[PBEsol on rescaled r²SCAN geometries] hexagonal TaN (P-6m2, No. 187), freestanding 1.17-nm-thick (11-20)-oriented thin film, 8 ML thick (remark: this method missed its lab check on elements' work functions): work function = 4.45 eV
[optB88-vdW on rev-vdW-DF2 geometries] bare monoclinic HfO2(-111) substrate, ordered monolayer of the phosphonic acid C11H26NO3P (R-PO(OH)2 → RPO3H* + H*, R = 11-aminoundecyl, H* on a surface anion), packing density 4.58 molecules/nm², 2 per supercell (remark: not checked against measurements; a proton has passed between the heads, so the equation gives their average form): reaction energy per molecule (from the uncoated surface and the gas, negative if favourable) = -4.08 eV